La4SnSbSe2 in P2/m
functional: r²SCAN+rVV10
electrons per atom (filled shells, La 5d): 2.0
band centre from the Fermi level (filled shells, La 5d): -2.63 eV
electrons per atom (filled shells, La 4f): 0.2
band centre from the Fermi level (filled shells, La 4f): -1.92 eV
electrons per atom (filled shells, Sn 5s): 1.3
band centre from the Fermi level (filled shells, Sn 5s): -6.79 eV

PdPt2Te2 in P-1
functional: r²SCAN
electrons per atom (filled shells, Te 5p): 4.0
band centre from the Fermi level (filled shells, Te 5p): -4.77 eV

Zr3CoNiCuAl3 in P-6
functional: r²SCAN
electrons per atom (filled shells, Zr 4d): 3.1
band centre from the Fermi level (filled shells, Zr 4d): -2.25 eV
electrons per atom (filled shells, Co 3d): 7.9
band centre from the Fermi level (filled shells, Co 3d): -2.04 eV
electrons per atom (filled shells, Ni 3d): 8.9
band centre from the Fermi level (filled shells, Ni 3d): -2.36 eV

C14H15ClN2O2S in P-1
functional: r²SCAN+rVV10
electrons per atom (filled shells, N 2p): 3.6
band centre from the valence band top (filled shells, N 2p): -5.93 eV
electrons per atom (filled shells, S 3p): 4.4
band centre from the valence band top (filled shells, S 3p): -1.23 eV
electrons per atom (filled shells, Cl 3p): 5.1
band centre from the valence band top (filled shells, Cl 3p): -3.40 eV